Relaxed structures from a DFT study of these cases:
- an N dangling bond (backed by two Si and one Ga) with Se in place of the N near the interface of Si3N4 on the polar faces of Al0.25Ga0.75N
- an N dangling bond (backed by two Si and one Ga) near the interface of Si3N4 on the polar faces of Al0.25Ga0.75N

They can include metastable forms and reference structures, such as a clean host or a free molecule. Learned potentials proposed many of the starting structures, and made any amorphous part.

A periodic cell (Al20Ga55H20N145SeSi50), relaxed in r2SCAN:
291
Lattice="11.4786 0 0 -0.4415 11.4701 0 -0.3003 -0.2072 23.7841" pbc="T T T"
H 7.264 10.323 0.014
N 10.195 1.204 0.477
N 0.039 6.632 0.542
N 9.171 4.409 0.68
N 6.989 1.983 0.775
N 3.832 2.72 0.833
N 0.748 3.523 0.84
N 6.09 5.031 0.764
N 2.124 8.899 0.824
N 10.56 9.683 0.807
N 4.303 11.084 0.776
N 1.634 0.419 0.935
N 3.101 5.807 0.933
N 8.301 7.372 0.912
N 5.242 8.044 0.896
N 7.466 10.426 0.998
Ga 8.739 2.5 1.238
Al 0.404 1.681 1.349
Ga 10.138 7.859 1.321
Al 9.248 10.969 1.302
Ga 6.535 0.282 1.417
Ga 3.358 0.898 1.427
Ga 5.687 3.192 1.389
Ga 2.578 4.101 1.45
Ga 10.948 4.874 1.395
Ga 7.833 5.574 1.439
Al 4.762 6.271 1.439
Ga 1.792 7.05 1.363
Al 0.839 10.188 1.396
Ga 6.983 8.634 1.529
Ga 3.899 9.332 1.48
N 8.789 2.515 3.243
N 9.227 10.936 3.22
N 0.357 1.755 3.262
N 5.66 3.322 3.346
N 10.963 4.845 3.304
N 10.103 7.841 3.279
N 0.862 10.074 3.307
N 6.526 0.207 3.362
N 3.491 0.956 3.371
N 2.576 4.057 3.396
N 7.823 5.545 3.359
N 4.823 6.327 3.36
N 1.737 7.11 3.358
N 6.946 8.612 3.437
N 3.896 9.319 3.404
Ga 1.685 0.444 3.9
Ga 10.096 1.241 3.928
Ga 6.995 2.015 3.917
Ga 9.201 4.287 3.94
Al 3.042 5.828 3.915
Ga 10.548 9.647 3.913
Ga 3.903 2.754 3.978
Ga 0.805 3.519 3.954
Al 6.086 5.056 3.964
Ga -0.031 6.607 3.977
Ga 8.331 7.34 3.958
Al 5.213 8.076 3.998
Al 2.138 8.853 3.979
Ga 7.454 10.433 3.953
Ga 4.34 11.142 4.017
N 6.106 5.04 5.849
N 3 5.841 5.839
N 1.698 0.458 5.869
N 10.097 1.227 5.88
N 6.985 1.959 5.883
N 3.896 2.748 5.92
N 0.777 3.544 5.907
N 9.253 4.299 5.887
N -0.026 6.551 5.926
N 8.335 7.351 5.891
N 5.187 8.124 5.875
N 2.168 8.845 5.879
N 10.539 9.646 5.864
N 7.419 10.452 5.905
N 4.365 11.125 5.967
Al 6.541 0.215 6.505
Ga 0.393 1.736 6.532
Ga 8.757 2.501 6.491
Ga 5.67 3.257 6.527
Ga 2.571 4.049 6.513
Al 10.982 4.797 6.51
Ga 7.874 5.552 6.487
Ga 4.774 6.316 6.508
Al 1.723 7.092 6.48
Ga 10.114 7.861 6.503
Ga 6.974 8.631 6.475
Al 3.894 9.362 6.51
Ga 0.841 10.143 6.52
Ga 9.211 10.912 6.517
Ga 3.454 0.961 6.55
N 6.524 0.222 8.403
N 8.749 2.506 8.428
N 10.99 4.781 8.407
N 7.828 5.545 8.424
N 1.728 7.092 8.371
N 10.107 7.885 8.438
N 6.94 8.603 8.413
N 3.926 9.325 8.401
N 3.424 1 8.514
N 0.432 1.699 8.498
N 5.633 3.28 8.487
N 2.615 4.005 8.473
N 4.827 6.308 8.467
N 0.866 10.189 8.485
N 9.213 10.907 8.472
Ga 10.097 1.255 9.045
Ga 9.199 4.305 9.031
Al 6.109 5.028 9.046
Ga -0.035 6.59 9.016
Ga 8.315 7.351 8.998
Al 5.221 8.082 9.017
Ga 7.399 10.393 9.01
Ga 6.983 1.991 9.086
Al 3.9 2.754 9.094
Ga 0.846 3.515 9.118
Ga 3.022 5.81 9.084
Ga 2.159 8.854 9.104
Ga 10.585 9.66 9.111
Ga 4.309 11.132 9.055
Al 1.721 0.448 9.15
N 6.132 4.998 10.941
N -0.011 6.628 10.939
N 8.344 7.373 10.908
N 5.206 8.081 10.904
N 10.085 1.312 10.979
N 3.903 2.762 10.996
N 9.194 4.299 10.959
N 2.966 5.838 11.032
N 7.391 10.39 10.952
N 4.262 11.048 10.998
N 1.688 0.448 11.084
N 7.044 1.971 11.064
N 0.822 3.495 11.115
N 2.182 8.804 11.077
N 10.598 9.706 11.095
Ga 9.162 10.975 11.446
Ga 10.969 4.859 11.527
Ga 6.98 8.588 11.545
Ga 6.471 0.159 11.593
Al 0.355 1.71 11.631
Al 8.793 2.557 11.596
Ga 5.672 3.227 11.624
Ga 7.864 5.617 11.586
Ga 4.783 6.269 11.551
Ga 10.103 7.888 11.578
Al 3.929 9.264 11.603
Ga 3.477 0.968 11.699
Al 1.672 7.068 11.675
Ga 2.602 4.056 11.779
Ga 0.942 10.112 11.86
H 0.231 1.55 13.209
H 3.731 1.166 13.296
N 5.997 0.015 13.42
N 8.931 2.961 13.409
N 4.996 6.109 13.45
N 6.964 8.278 13.435
N 10.798 5.21 13.457
N 8.078 5.79 13.505
N 1.395 7.163 13.547
N 9.995 7.826 13.476
N 4.051 8.694 13.557
N 5.552 3.152 13.719
N 2.937 4.274 13.657
N 1.557 9.844 13.848
Se 8.911 11.11 13.817
H 6.526 3.387 13.944
H -0.016 4.542 13.883
Si 9.153 4.589 13.94
H 4.258 9.631 13.944
Si 8.396 7.442 14.004
Si 5.483 7.615 14.042
Si -0.213 6.858 14.116
Si 4.539 4.662 14.209
H 0.428 2.647 14.314
Si 2.377 8.356 14.326
Si 5.503 1.358 14.434
Si 6.82 11.168 14.513
Si 8.794 1.814 14.668
N 0.538 3.395 15.013
N 7.207 1.381 15.14
Si 2.161 3.9 15.123
Si 0.911 10.618 15.17
N 1.497 0.833 15.399
N 9.2 4.322 15.609
N 3.366 2.738 15.71
N 8.47 7.904 15.713
N 10.73 10.624 15.674
N 4.614 0.455 15.797
N 5.692 7.636 15.757
N 6.484 10.163 15.811
N 10.075 1.856 15.862
N 4.696 4.839 15.944
N -0.383 6.821 15.873
N 2.809 8.053 16.016
Si 10.623 3.472 16.056
Si -0.121 0.795 16.204
Si 2.993 1.185 16.168
H 9.014 5.104 16.225
N 1.94 5.26 16.247
Si 7.021 8.597 16.303
Si 4.373 7.918 16.749
Si 4.529 3.35 16.845
Si 9.814 7.632 16.759
N 1.37 10.083 16.824
Si 5.222 10.859 16.818
H 6.402 2.056 16.921
Si 0.496 5.773 17.012
Si 3.432 5.4 17.054
Si -0.278 10.216 17.261
N 4.258 9.545 17.44
N 11.072 4.236 17.486
Si 2.537 9.151 17.504
N 5.689 2.37 17.585
H 6.812 6.06 17.694
N 2.587 1.375 17.814
N 10.354 8.922 17.847
N -0.11 0.34 17.945
N 9.398 6.466 17.942
N 6.848 0.124 18.042
N 4.045 6.702 17.959
N 7.096 8.772 18.017
N 3.485 4.014 18.059
H 2.037 0.638 18.227
N 0.615 6.75 18.457
H 8.734 2.153 18.56
Si 7.931 6.01 18.648
Si 7.372 10.366 18.746
Si 2.659 2.752 18.808
Si 10.061 3.898 18.925
Si 5.919 1.286 19.015
N 9.639 2.219 19.017
N 8.352 4.443 19.192
Si 10.566 6.529 19.229
N 2.106 8.844 19.229
Si 10.357 0.696 19.32
N 8.973 10.679 19.386
Si 10.109 9.303 19.535
Si 6.499 8.131 19.579
Si 4.27 6.282 19.682
N 4.972 -0.05 19.815
N 1.28 3.035 19.834
Si 1.604 7.266 19.82
N 10.921 4.995 19.947
N 3.793 2.323 20.001
N 5.423 4.912 20.021
N 2.565 5.859 20.148
N 7.496 6.867 20.108
N 4.891 7.927 20.134
N 6.396 2.49 20.231
N 9.899 7.773 20.195
N 6.633 9.759 20.18
Si 7.106 4.061 20.291
N 2.139 0.322 20.38
Si 1.116 4.661 20.48
N -0.03 9.89 20.498
Si 1.716 10.067 20.465
Si 4.892 3.381 20.617
Si 3.77 0.757 20.656
Si 4.78 9.743 20.665
Si 1.124 1.601 20.921
N 10.986 0.936 21.029
H -0.385 10.71 21.009
Si 8.688 7.375 21.334
N 0.706 7.37 21.436
H 0.17 8.239 21.396
N 3.139 9.882 21.548
Si 7.259 10.101 21.777
N 8.363 0.29 22.022
N 7.347 4.329 22.033
N 0.769 4.833 22.193
N 9.54 6.033 22.228
N 8.201 8.752 22.183
N 4.074 0.952 22.335
N 4.509 3.658 22.273
N 5.531 10.158 22.267
H 7.559 0.832 22.361
Si 9.803 1.262 22.387
N 1.668 2.304 22.402
N 10.105 3.042 22.384
H 5.475 6.151 22.394
Si -0.169 6.245 22.508
Si 8.954 4.408 22.69
Si 5.766 4.76 22.796
Si 4.051 10.838 22.814
Si 3.423 2.423 22.897
Si 0.367 3.354 22.902
H 1.901 8.668 23.586
H 10.204 9.451 23.566
H 7.943 7.323 23.686
H 4.971 7.893 23.659

A periodic cell (Al20Ga55H20N145SeSi50, charge +2), relaxed in HSE06:
291
Lattice="11.4786 0 0 -0.4415 11.4701 0 -0.3003 -0.2072 23.7841" pbc="T T T"
H 7.338 10.298 0.025
N 10.193 1.202 0.471
N 0.031 6.638 0.535
N 9.166 4.411 0.679
N 6.988 1.98 0.8
N 3.824 2.716 0.84
N 0.742 3.528 0.841
N 6.083 5.025 0.769
N 2.127 8.901 0.849
N 10.566 9.684 0.833
N 4.297 11.079 0.778
N 8.306 7.373 0.926
N 5.247 8.042 0.92
N 1.637 0.418 0.963
N 3.099 5.806 0.966
N 7.477 10.419 1.015
Ga 8.737 2.501 1.247
Ga 10.139 7.863 1.34
Al 9.257 10.97 1.326
Ga 6.54 0.271 1.418
Ga 3.362 0.895 1.446
Al 0.406 1.681 1.356
Ga 5.684 3.189 1.402
Ga 10.944 4.877 1.397
Ga 7.829 5.575 1.445
Ga 1.788 7.053 1.371
Al 0.844 10.19 1.427
Ga 2.576 4.098 1.464
Al 4.763 6.27 1.458
Ga 3.905 9.328 1.501
Ga 6.989 8.63 1.551
N 9.241 10.936 3.242
N 0.369 1.755 3.276
N 8.802 2.512 3.254
N 10.972 4.844 3.308
N 10.113 7.838 3.299
N 0.876 10.074 3.337
N 6.541 0.2 3.372
N 3.508 0.952 3.391
N 5.672 3.317 3.362
N 2.587 4.05 3.411
N 7.835 5.543 3.368
N 4.839 6.326 3.379
N 1.745 7.11 3.371
N 3.914 9.319 3.427
N 6.962 8.611 3.459
Ga 1.701 0.446 3.91
Ga 10.11 1.24 3.938
Ga 7.01 2.008 3.922
Ga 9.213 4.284 3.947
Al 3.055 5.826 3.913
Ga 10.56 9.644 3.927
Ga 3.916 2.751 3.99
Ga 0.813 3.52 3.958
Al 6.101 5.051 3.974
Ga -0.019 6.603 3.985
Ga 8.341 7.336 3.974
Al 5.231 8.074 4.015
Al 2.157 8.848 3.992
Ga 7.468 10.431 3.967
Ga 4.361 11.139 4.034
N 3.026 5.835 5.846
N 1.726 0.457 5.894
N 10.121 1.22 5.897
N 7.013 1.95 5.904
N 3.921 2.74 5.942
N 0.799 3.538 5.919
N 9.274 4.292 5.901
N 6.131 5.034 5.864
N -0.005 6.545 5.938
N 8.354 7.349 5.914
N 5.22 8.122 5.9
N 2.197 8.841 5.897
N 10.56 9.642 5.884
N 7.449 10.448 5.927
N 4.398 11.124 5.996
Al 6.58 0.207 6.526
Ga 0.411 1.733 6.533
Ga 8.786 2.494 6.503
Ga 5.698 3.251 6.524
Ga 2.594 4.046 6.506
Al 11.004 4.791 6.514
Ga 7.898 5.547 6.493
Ga 4.799 6.311 6.505
Al 1.748 7.083 6.474
Ga 10.136 7.854 6.505
Ga 7.003 8.637 6.497
Al 3.926 9.357 6.517
Ga 0.866 10.135 6.512
Ga 9.237 10.909 6.532
Ga 3.486 0.954 6.559
N 6.586 0.206 8.445
N 11.019 4.771 8.42
N 7.861 5.538 8.44
N 1.761 7.082 8.371
N 10.137 7.875 8.449
N 3.968 9.324 8.421
N 0.456 1.693 8.515
N 8.791 2.492 8.455
N 5.672 3.273 8.494
N 2.648 4 8.478
N 4.862 6.306 8.474
N 6.984 8.62 8.455
N 0.898 10.175 8.488
N 9.256 10.902 8.505
N 3.474 0.982 8.561
Ga 9.228 4.294 9.032
Al 6.139 5.024 9.041
Ga -0.002 6.582 9
Ga 8.347 7.344 8.999
Al 5.264 8.074 9.02
Al 1.739 0.435 9.112
Ga 10.129 1.241 9.076
Ga 7.022 1.992 9.093
Al 3.941 2.763 9.073
Ga 0.882 3.507 9.104
Ga 3.059 5.808 9.073
Ga 2.198 8.839 9.078
Ga 10.62 9.642 9.101
Ga 7.467 10.397 9.076
Ga 4.385 11.11 9.057
N 6.156 4.99 10.944
N 0.021 6.615 10.933
N 8.376 7.366 10.915
N 5.254 8.077 10.912
N 10.133 1.286 11.047
N 3.946 2.755 11.006
N 9.228 4.284 10.977
N 3.004 5.833 11.028
N 1.728 0.433 11.069
N 7.084 1.974 11.067
N 0.866 3.489 11.113
N 2.233 8.787 11.054
N 10.665 9.672 11.102
N 7.507 10.406 11.088
N 4.367 11.036 11.066
Ga 3.527 0.944 11.441
Ga 11.01 4.847 11.488
Ga 9.307 10.952 11.528
Al 0.41 1.717 11.636
Al 8.822 2.539 11.616
Ga 5.724 3.226 11.633
Ga 7.885 5.61 11.562
Ga 4.819 6.266 11.55
Ga 10.134 7.858 11.575
Ga 7.02 8.579 11.563
Al 3.968 9.236 11.595
Ga 6.577 0.183 11.679
Al 1.702 7.056 11.654
Ga 2.634 4.064 11.766
Ga 0.993 10.081 11.796
H 0.342 1.542 13.219
H 3.878 1.162 13.364
N 8.936 2.953 13.413
N 10.829 5.197 13.446
N 6.965 8.256 13.44
N 6.294 0.249 13.546
N 8.09 5.776 13.499
N 5.025 6.114 13.454
N 1.39 7.161 13.532
N 9.994 7.788 13.477
N 4.046 8.703 13.55
N 2.983 4.289 13.638
N 5.525 3.122 13.722
Si 9.2 4.597 13.826
N 1.548 9.842 13.763
H 0.021 4.531 13.853
H 6.503 3.227 13.991
Si 8.381 7.422 14.001
Si 5.478 7.627 14.043
H 4.253 9.614 13.982
Si -0.212 6.842 14.105
Se 9.103 10.573 14.149
Si 4.58 4.663 14.201
Si 5.129 1.313 14.271
H 0.482 2.671 14.289
Si 2.369 8.35 14.295
Si 7.411 0.038 14.828
Si 8.741 2.401 15.027
N 0.609 3.429 14.973
Si 0.866 10.607 15.041
Si 2.218 3.954 15.103
N 1.482 0.783 15.4
N 10.546 10.741 15.414
N 7.423 1.568 15.513
N 9.167 4.141 15.537
N 3.356 2.717 15.674
N 8.403 7.861 15.711
N 4.545 0.426 15.76
N 5.628 7.71 15.755
N 6.481 10.246 15.844
N 10.19 1.937 15.861
N 4.686 4.817 15.941
N -0.437 6.774 15.851
N 2.75 8.073 15.991
Si 10.77 3.512 16.056
Si -0.082 0.877 16.191
Si 2.968 1.186 16.187
H 8.737 4.757 16.217
N 1.947 5.295 16.233
Si 6.975 8.639 16.293
N 1.104 9.943 16.645
Si 9.729 7.535 16.741
Si 4.505 3.331 16.84
Si 4.31 7.965 16.76
Si 5.162 10.873 16.834
H 6.347 2.017 16.935
Si 0.5 5.812 17.006
Si 3.437 5.403 17.055
Si -0.502 10.173 17.131
Si 2.388 9.164 17.414
N 4.116 9.604 17.394
N 11.083 4.292 17.477
N 5.609 2.32 17.587
H 6.776 6.039 17.697
N -0.206 0.272 17.832
N 2.479 1.395 17.796
N 10.16 8.912 17.758
N 9.357 6.4 17.942
N 4.023 6.718 17.945
N 3.45 4.005 18.034
N 7.016 8.78 18.01
N 6.756 0.121 18.067
H 1.987 0.645 18.258
N 0.558 6.802 18.427
H 8.741 2.165 18.509
Si 7.884 5.991 18.668
Si 7.296 10.371 18.743
Si 2.635 2.759 18.818
N 9.657 2.228 18.944
Si 10.041 3.916 18.924
Si 5.835 1.288 19.04
N 8.325 4.423 19.201
Si 10.531 6.528 19.224
N 2.03 8.879 19.157
Si 10.316 0.69 19.294
N 8.919 10.691 19.34
Si 10.035 9.308 19.491
Si 6.454 8.13 19.581
Si 4.235 6.292 19.678
N 4.919 -0.065 19.822
N 1.266 3.056 19.836
Si 1.557 7.294 19.791
N 10.912 5.005 19.933
N 3.792 2.293 19.968
N 5.38 4.911 20.017
N 2.517 5.883 20.109
N 7.454 6.864 20.106
N 4.843 7.934 20.122
N 6.36 2.49 20.233
N 9.845 7.782 20.156
N 6.593 9.755 20.182
Si 7.075 4.051 20.308
N 2.086 0.337 20.351
N -0.087 9.908 20.414
Si 1.664 10.081 20.422
Si 1.1 4.683 20.485
Si 4.859 3.376 20.62
Si 3.72 0.734 20.67
Si 4.731 9.746 20.662
Si 1.087 1.618 20.917
H -0.445 10.714 20.941
N 10.949 0.946 20.99
Si 8.653 7.379 21.328
H 0.097 8.234 21.342
N 0.652 7.38 21.388
N 3.083 9.898 21.516
Si 7.215 10.098 21.779
N 8.337 0.283 22.025
N 7.323 4.328 22.035
N 0.746 4.844 22.189
N 9.518 6.039 22.212
N 8.165 8.752 22.171
N 4.023 0.943 22.339
N 4.476 3.648 22.271
N 5.482 10.148 22.256
H 7.535 0.834 22.35
Si 9.777 1.259 22.394
N 1.638 2.307 22.398
N 10.087 3.04 22.38
H 5.436 6.137 22.395
Si -0.196 6.252 22.504
Si 8.935 4.41 22.693
Si 5.738 4.751 22.803
Si 4.012 10.831 22.816
Si 3.395 2.418 22.909
Si 0.344 3.361 22.905
H 1.897 8.687 23.614
H 10.226 9.463 23.595
H 7.949 7.325 23.702
H 4.977 7.887 23.686

A periodic cell (Al20Ga55H20N145SeSi50, charge +1, net moment 1 μB), relaxed in HSE06:
291
Lattice="11.4786 0 0 -0.4415 11.4701 0 -0.3003 -0.2072 23.7841" pbc="T T T"
H 7.319 10.306 0.022
N 10.196 1.203 0.474
N 0.035 6.635 0.534
N 9.17 4.41 0.679
N 6.991 1.981 0.797
N 3.829 2.718 0.836
N 0.747 3.526 0.838
N 6.087 5.028 0.768
N 2.127 8.9 0.842
N 10.566 9.683 0.827
N 4.303 11.08 0.775
N 8.307 7.373 0.922
N 5.246 8.043 0.914
N 1.638 0.418 0.956
N 3.101 5.807 0.96
N 7.476 10.421 1.01
Ga 8.741 2.5 1.245
Ga 10.141 7.861 1.334
Al 9.256 10.97 1.321
Ga 6.541 0.273 1.418
Ga 3.364 0.896 1.438
Al 0.408 1.68 1.355
Ga 5.687 3.191 1.397
Ga 10.949 4.875 1.394
Ga 7.832 5.575 1.442
Ga 1.79 7.052 1.369
Al 0.844 10.19 1.42
Ga 2.578 4.098 1.46
Al 4.764 6.27 1.454
Ga 6.989 8.631 1.545
Ga 3.904 9.329 1.493
N 9.238 10.936 3.237
N 0.367 1.756 3.271
N 8.8 2.513 3.251
N 10.97 4.845 3.305
N 10.111 7.839 3.292
N 0.872 10.074 3.328
N 6.536 0.203 3.368
N 3.504 0.954 3.382
N 5.669 3.319 3.356
N 2.583 4.052 3.406
N 7.833 5.544 3.364
N 4.834 6.327 3.374
N 1.742 7.11 3.367
N 3.908 9.32 3.418
N 6.957 8.611 3.452
Ga 1.698 0.446 3.907
Ga 10.107 1.241 3.936
Ga 7.006 2.011 3.92
Ga 9.21 4.285 3.945
Al 3.05 5.827 3.914
Ga 10.558 9.644 3.924
Ga 3.912 2.753 3.986
Ga 0.811 3.52 3.959
Al 6.097 5.053 3.972
Ga -0.022 6.604 3.984
Ga 8.339 7.337 3.969
Al 5.224 8.076 4.01
Al 2.151 8.85 3.99
Ga 7.463 10.432 3.962
Ga 4.354 11.141 4.028
N 3.016 5.837 5.845
N 1.717 0.458 5.884
N 10.114 1.224 5.891
N 7.003 1.955 5.895
N 3.911 2.744 5.933
N 0.791 3.54 5.917
N 9.267 4.295 5.896
N 6.123 5.037 5.859
N -0.012 6.547 5.935
N 8.349 7.35 5.905
N 5.206 8.123 5.89
N 2.186 8.844 5.893
N 10.555 9.643 5.878
N 7.438 10.45 5.917
N 4.384 11.125 5.982
Al 6.563 0.21 6.516
Ga 0.407 1.732 6.538
Ga 8.776 2.496 6.499
Ga 5.686 3.254 6.527
Ga 2.586 4.047 6.511
Al 10.997 4.793 6.515
Ga 7.89 5.549 6.492
Ga 4.789 6.314 6.506
Al 1.739 7.087 6.48
Ga 10.129 7.857 6.508
Ga 6.992 8.634 6.486
Al 3.914 9.36 6.517
Ga 0.859 10.142 6.522
Ga 9.229 10.911 6.525
Ga 3.474 0.958 6.559
N 6.557 0.213 8.424
N 8.777 2.497 8.444
N 11.008 4.775 8.417
N 7.85 5.541 8.433
N 1.748 7.087 8.374
N 10.128 7.881 8.447
N 6.967 8.61 8.432
N 3.951 9.327 8.415
N 3.455 0.992 8.539
N 0.451 1.692 8.514
N 5.654 3.278 8.492
N 2.635 4.002 8.479
N 4.846 6.308 8.47
N 0.89 10.186 8.494
N 9.241 10.903 8.484
Ga 9.216 4.297 9.032
Al 6.127 5.029 9.041
Ga -0.014 6.585 9.011
Ga 8.335 7.348 8.999
Al 5.247 8.08 9.018
Ga 7.44 10.395 9.037
Al 1.743 0.444 9.147
Ga 10.118 1.241 9.065
Ga 7.005 1.992 9.083
Al 3.922 2.757 9.089
Ga 0.868 3.508 9.111
Ga 3.044 5.809 9.079
Ga 2.183 8.847 9.094
Ga 10.608 9.654 9.111
Ga 4.348 11.124 9.063
N 6.147 5.001 10.94
N 0.009 6.616 10.942
N 8.366 7.37 10.912
N 5.233 8.08 10.907
N 10.114 1.291 11.013
N 3.927 2.76 11.01
N 9.214 4.29 10.972
N 2.987 5.834 11.031
N 7.456 10.395 11
N 4.318 11.042 11.039
N 1.731 0.447 11.104
N 7.061 1.974 11.054
N 0.846 3.492 11.112
N 2.212 8.794 11.069
N 10.643 9.69 11.099
Ga 10.994 4.848 11.504
Ga 4.802 6.271 11.55
Ga 9.24 10.96 11.515
Ga 6.539 0.164 11.619
Ga 3.53 0.963 11.615
Al 0.384 1.714 11.638
Al 8.806 2.534 11.593
Ga 5.703 3.235 11.622
Ga 7.876 5.618 11.57
Ga 10.124 7.875 11.575
Ga 7.004 8.587 11.553
Al 3.953 9.248 11.599
Al 1.691 7.061 11.668
Ga 2.615 4.061 11.771
Ga 0.975 10.095 11.835
H 0.285 1.566 13.219
H 3.967 1.211 13.36
N 8.912 2.946 13.388
N 6.956 8.231 13.425
N 6.199 0.121 13.463
N 10.817 5.184 13.471
N 8.088 5.775 13.51
N 4.989 6.111 13.453
N 1.392 7.16 13.545
N 9.997 7.782 13.471
N 4.052 8.698 13.554
N 5.543 3.177 13.704
N 2.934 4.279 13.653
Si 9.181 4.58 13.839
N 1.563 9.84 13.813
H 6.511 3.399 13.937
H 0.003 4.514 13.878
Se 8.968 10.679 13.923
Si 8.389 7.432 14.002
Si 5.476 7.615 14.039
H 4.263 9.62 13.965
Si -0.211 6.843 14.113
Si 4.535 4.666 14.204
H 0.445 2.64 14.311
Si 2.379 8.352 14.313
Si 5.368 1.363 14.351
Si 7.392 -0.105 14.654
Si 8.661 2.329 14.969
N 0.559 3.386 15.013
Si 2.178 3.921 15.124
Si 0.903 10.609 15.115
N 7.226 1.521 15.278
N 1.49 0.811 15.398
N 9.091 4.073 15.537
N 10.672 10.657 15.563
N 3.356 2.735 15.695
N 8.437 7.888 15.708
N 4.59 0.451 15.772
N 5.668 7.684 15.752
N 6.508 10.232 15.83
N 10.094 1.86 15.862
N 4.674 4.835 15.942
N -0.428 6.782 15.86
N 2.788 8.055 16.006
Si 10.693 3.443 16.071
Si -0.119 0.812 16.175
Si 2.987 1.187 16.171
H 8.65 4.686 16.214
N 1.923 5.267 16.25
Si 7.003 8.637 16.288
Si 9.763 7.582 16.75
N 1.261 10.022 16.75
Si 4.504 3.347 16.846
Si 4.353 7.943 16.752
Si 5.202 10.879 16.816
H 6.338 2.015 16.921
Si 0.477 5.788 17.008
Si 3.419 5.407 17.057
Si -0.373 10.191 17.199
N 4.2 9.577 17.408
N 11.029 4.272 17.466
Si 2.481 9.155 17.462
N 5.636 2.35 17.589
H 6.792 6.053 17.696
N 2.542 1.383 17.801
N 10.266 8.913 17.799
N -0.156 0.309 17.885
N 9.373 6.434 17.945
N 4.032 6.713 17.951
N 7.057 8.783 18.009
N 6.801 0.137 18.056
N 3.463 4.016 18.054
H 1.999 0.645 18.222
N 0.581 6.77 18.439
H 8.673 2.17 18.714
Si 7.906 6.008 18.661
Si 7.332 10.376 18.74
Si 2.649 2.751 18.813
Si 10.036 3.91 18.928
Si 5.865 1.293 19.029
N 9.648 2.227 18.983
N 8.329 4.436 19.197
Si 10.545 6.532 19.228
N 2.076 8.855 19.192
Si 10.343 0.692 19.301
N 8.946 10.688 19.357
Si 10.07 9.307 19.504
Si 6.476 8.137 19.573
Si 4.25 6.292 19.678
N 4.946 -0.056 19.819
N 1.271 3.044 19.83
Si 1.577 7.277 19.799
N 10.915 5 19.933
N 3.794 2.304 19.985
N 5.398 4.915 20.026
N 2.538 5.871 20.125
N 7.47 6.869 20.107
N 4.868 7.935 20.122
N 6.376 2.499 20.229
N 9.867 7.782 20.175
N 6.613 9.762 20.177
Si 7.078 4.071 20.303
N 2.112 0.329 20.363
N -0.055 9.899 20.442
Si 1.692 10.073 20.436
Si 1.106 4.672 20.478
Si 4.872 3.379 20.622
Si 3.743 0.74 20.666
Si 4.757 9.75 20.66
Si 1.106 1.609 20.917
N 10.971 0.936 21.011
H -0.41 10.71 20.962
Si 8.667 7.379 21.331
N 0.671 7.371 21.4
H 0.124 8.23 21.352
N 3.114 9.897 21.525
Si 7.237 10.1 21.774
N 8.355 0.284 22.026
N 7.332 4.334 22.035
N 0.754 4.837 22.186
N 9.526 6.035 22.216
N 8.176 8.751 22.177
N 4.047 0.947 22.338
N 4.491 3.652 22.274
N 5.508 10.155 22.257
H 7.553 0.831 22.357
Si 9.795 1.257 22.392
N 1.654 2.307 22.397
N 10.095 3.038 22.383
H 5.447 6.143 22.397
Si -0.187 6.246 22.501
Si 8.944 4.408 22.693
Si 5.749 4.756 22.801
Si 4.033 10.835 22.812
Si 3.408 2.42 22.903
Si 0.354 3.356 22.901
H 1.897 8.683 23.606
H 10.221 9.461 23.589
H 7.951 7.327 23.697
H 4.977 7.886 23.679
